Q: What does PET-OMAD-S (machine-learned potential) give for CuBe3 [C2/m, #12]?
A: The energy of formation is -0.07 eV per atom.

Task: estimate the GGA-PBE result for ordered W0.25Mo0.75STe [Pm, #6] (remark: doubtful: it includes the strain energy of another functional's geometry).
Answer: energy of formation -0.40 eV per atom

Q: What does MACE-MPA-0+D3(BJ) (machine-learned potential) give for BiSbSeTe2 [R3m, #160]?
A: The energy of formation is -0.27 eV per atom.

Q: What does LDA give for Mn3CdZn2Te6 [P312, #149] (remark: not the ground state; doubtful: it includes the strain energy of another functional's geometry)?
A: The energy of formation is 0.13 eV per atom.

Task: estimate the GGA-PBE result for Ni3Ga2Sb2 [C2/m].
Answer: energy of formation -0.24 eV per atom

Q: What does GGA-PBE give for Zr2HfN3 [P-3m1, #164] (remark: doubtful: it includes the strain energy of another functional's geometry)?
A: The energy of formation is -1.79 eV per atom.

Task: estimate the GGA-PBEsol result for Ag3CuAu2In2 [Pmm2].
Answer: energy of formation 0.03 eV per atom

Task: estimate the GGA-PBE result for Pd2Pt2Cd8Mg3Zn [Fmm2].
Answer: energy of formation -0.25 eV per atom

Q: What does RPBE give for ordered NaTa0.5Nb0.5O3 [R3, #146] (remark: doubtful: it includes the strain energy of another functional's geometry)?
A: The energy of formation is -2.42 eV per atom.

Q: What does GGA-PBEsol give for Pd2Si [P-62m, #189]?
A: The energy of formation is -0.74 eV per atom.
Experiment gives Pd2Si (P-62m) a formation enthalpy of -240 kJ/mol, or -0.828 eV/atom (298 K).

Task: estimate the GGA-PBE result for SnHfS4 [Imma, #74].
Answer: energy of formation -0.91 eV per atom

Task: estimate the GGA-PBEsol result for Al4PAs3 [Pm].
Answer: energy of formation -0.46 eV per atom

Task: estimate the PBE+D3(BJ) result for MgCdI4 [P21/m].
Answer: energy of formation -1.08 eV per atom

Task: estimate the RPBE result for ordered CoTa2.5Nb0.5S6 [P321, #150] (remark: doubtful: it includes the strain energy of another functional's geometry).
Answer: energy of formation -0.85 eV per atom

Q: What does WC give for FeMn3Li4As4O16 [Pm, #6] (remark: not the ground state; doubtful: it includes the strain energy of another functional's geometry)?
A: The energy of formation is -1.47 eV per atom.

Task: estimate the r²SCAN result for MoGeSi [I4mm, #107].
Answer: energy of formation -0.26 eV per atom

Task: estimate the SCAN result for ScZn2CuS4 [I-42m, #121] (remark: doubtful: it includes the strain energy of another functional's geometry).
Answer: energy of formation -1.13 eV per atom

Task: estimate the GGA-PBE result for GaInO3 [R3c] (remark: doubtful: it includes the strain energy of another functional's geometry).
Answer: energy of formation -1.65 eV per atom

Task: estimate the RPBE result for majindeite (Mo3Mg2O8) (remark: doubtful: it includes the strain energy of another functional's geometry).
Answer: energy of formation -2.06 eV per atom

Q: What does r²SCAN give for ordered Ga0.5Al0.5As [Pmn21, #31] (remark: doubtful: it includes the strain energy of another functional's geometry)?
A: The energy of formation is -0.53 eV per atom.

Task: estimate the PET-OMat-S (machine-learned potential) result for FeCrB8 [P2/m, #10].
Answer: energy of formation -0.24 eV per atom

Q: What does r²SCAN+D3(BJ) give for a sheet of GeSSe [P3m1] (1 layer)?
A: The energy of formation is -0.17 eV per atom.

Q: What does optB88-vdW give for AlBN2 [Cm] (remark: doubtful: it includes the strain energy of another functional's geometry)?
A: The energy of formation is -1.26 eV per atom.

Q: What does PET-OMat-S (machine-learned potential) give for Mo2W5 [C2/m, #12]?
A: The energy of formation is -0.01 eV per atom.